Calculated properties

Within PBEsol (partly with r²SCAN force constants) + T-matrix and Boltzmann transport, substitutional chromium on the carbon site in 4H-silicon carbide (1 × 10²⁰ cm⁻³ neutral defects at C k sites of the 4H polytype, 2 unpaired electrons each, off-site Cr after relaxation (similar to a vacancy–interstitial pair), isotropic average) (remark: the same calculation in r2SCAN missed its lab check; leaves out scattering by the defect's spin or reorientation; from a small supercell, whose images affect the defect strongly) is found to have a phonon thermal conductivity at 300 K with mean free paths limited to 20 nm by boundary scattering of 20.9 W/m·K, a phonon thermal conductivity at 300 K with mean free paths limited to 100 nm by boundary scattering of 38.6 W/m·K and a phonon thermal conductivity at 300 K with mean free paths limited to 1000 nm by boundary scattering of 65.8 W/m·K.
Be on Ga's site in ZnInGaO4 [R3m] (ordered model, charge +1, no free-carrier scattering, averaged over directions) was studied in r²SCAN + T-matrix and Boltzmann transport (remark: this method missed its lab check on dopants that give free carriers; the defect's scattering is probably a little low; the real, disordered material conducts heat much less well), where its phononic thermal conductivity at 300 K with 1 × 10¹⁷ defects per cubic centimeter equals 24.0 W/m·K, its phonon heat conductivity for 1 × 10¹⁸ defects per cubic centimetre at 300 K equals 23.8 W/m·K, its lattice thermal conductivity at 300 K for a defect concentration of 1 × 10¹⁹ cm⁻³ equals 22.7 W/m·K, its lattice contribution to the thermal conductivity at 300 K with 1 × 10²⁰ defects per cm³ equals 17.9 W/m·K and its lattice part of the thermal conductivity at 300 K with 1 × 10²¹ defects per cm³ equals 10.3 W/m·K.
Within HSE06 (partly with r²SCAN force constants) + T-matrix and Boltzmann transport, an interstitial nickel atom in monoclinic gallium oxide (defects with charge +2 and 2 unpaired electrons, no phonon scattering by free carriers, mean over crystal directions) (remark: the same calculation in r2SCAN missed its lab check on dopants that give free carriers; the defect's scattering is probably a little low; leaves out scattering by the defect's spin or reorientation) is found to have a phononic thermal conductivity at 300 K with 1 × 10¹⁷ defects per cubic centimeter of 16.2 W/m·K, a phonon heat conductivity for 1 × 10¹⁸ defects per cubic centimetre at 300 K of 16.2 W/m·K, a lattice thermal conductivity at 300 K for a defect concentration of 1 × 10¹⁹ cm⁻³ of 15.6 W/m·K, a lattice contribution to the thermal conductivity at 300 K with 1 × 10²⁰ defects per cm³ of 12.4 W/m·K and a lattice part of the thermal conductivity at 300 K with 1 × 10²¹ defects per cm³ of 6.69 W/m·K.